DFT results

Q: What does r2SCAN give for TbCuGe [P6_3mc]?
A: The ρ is 8.56 g/cm3, the decomposition energy (negative if stable) is -60 meV/atom and the DOS at the Fermi level is 0.21 per eV per atom.

Task: estimate the an independent-particle absorption spectrum (r2SCAN+rVV10, shifted to HSE06's gap) result for Cu3PSeS3 [Pmn2_1] (gap: HSE06, wavelength: 589, thickness: 500).
Answer: calculated absorption onset relative to the band gap 0.21 eV, refractive index n (λ = 589 nm) 3.37 and optical anisotropy Δn (589 nm) 0.082

Task: estimate the r2SCAN result for U2RuC2 [I4/mmm].
Answer: ρ 13.41 g/cm3, decomposition energy (negative if stable) -53 meV/atom, E_coh 6.82 eV atom⁻¹ and DOS at the Fermi level 0.52 per eV per atom

Task: estimate the HSE06 result for LiAu2Cl3 [C222_1].
Answer: volume per atom 27.4 Å3/atom

Q: What does r2SCAN linear response, Monte Carlo give for SrNi2F6 [Fm-3m]?
A: The linear-response Néel temperature TN is 334 K.

Q: What does the learned potential PET-MAD (on structures that it relaxed and DFT didn't) give for NaInF4 [I4_1/amd] (ion: F, by: vacancy)?
A: The vacancy-mediated F migration barrier (MLIP) is 0.03 eV and the MLIP migration energy for three-dimensional vacancy-mediated F diffusion is 0.12 eV.

Task: estimate the PBE result for Pr4SbO4I [Cmmm].
Answer: ρ 6.45 g/cm3 and decomposition energy (negative if stable) -6 meV/atom

Task: estimate the PBEsol against the same mixture result for Cs2RbCaF5 [Pmm2] (compare: mixture).
Answer: PBEsol decomposition energy ΔE_decomp (compound minus competing-phase mixture) 18 meV/atom

Task: estimate the G0W0 from r2SCAN, before the exciton result for ordered Sr0.25Ca0.75B4O7 [Pm].
Answer: calculated Eg (G0W0, no excitonic correction) 10.70 eV

Q: What does HSE06 give for Sr3Yb2F10 [I4/mmm]?
A: The calculated band gap Eg is 2.12 eV.

Q: What does r2SCAN give for ordered K0.5Na0.5AgCO3 [Cm]?
A: The formation energy is -1.36 eV atom⁻¹.

Task: estimate the r2SCAN+D3 result for RhTeI [C2/m].
Answer: ρ 7.10 g/cm3 and decomposition energy (negative if stable) -8 meV/atom

Task: estimate the r2SCAN result for Ga4AlAs5 [R3m].
Answer: formation energy -0.49 eV atom⁻¹

Experimentally, Ba2SiSe4 (P21/m) has a density of 4.9 g/cm³ (monoclinic, calculated from X-ray cell).
Task: estimate the r2SCAN+rVV10 result for Ba2SiSe4 [P2_1/m].
Answer: ρ 4.89 g/cm3, decomposition energy (negative if stable) -83 meV/atom and E_coh 4.59 eV atom⁻¹

Task: estimate the r2SCAN result for Au4In3Sn5 [P-4m2].
Answer: ρ 9.68 g/cm3, decomposition energy (negative if stable) 27 meV/atom, E_coh 3.25 eV atom⁻¹ and DOS at the Fermi level 0.32 per eV per atom

Task: estimate the r2SCAN result for NaYSe2 [P2/m].
Answer: ρ 4.43 g/cm3, decomposition energy (negative if stable) 31 meV/atom and E_coh 4.53 eV atom⁻¹

Task: estimate the PBE result for Na2MnFeH6 [Fm-3m].
Answer: volume per atom 8.8 Å3/atom

Task: estimate the r2SCAN+rVV10 result for Y2ScH3Te3 [P-6m2].
Answer: net magnetic moment μ 0.00 μB/atom

Q: What does r2SCAN+rVV10 give for BaP7 [P-1]?
A: The calculated band gap Eg is 1.43 eV.

Q: What does r2SCAN+rVV10 give for CsSn2I5 [P4/mmm]?
A: The net magnetic moment μ is 0.00 μB/atom.

Task: estimate the HSE06 result for LuCuTe2 [P3m1].
Answer: calculated lowest direct bandgap 2.18 eV

Task: estimate the r2SCAN+rVV10 result for GdZnPO [R-3m].
Answer: net magnetic moment μ 0.00 μB/atom

Task: estimate the HSE06 result for nadorite (PbSbO2Cl).
Answer: calculated lowest direct bandgap 2.84 eV

Task: estimate the r2SCANh result for CsAuS2 [C2/c].
Answer: calculated band gap Eg 2.46 eV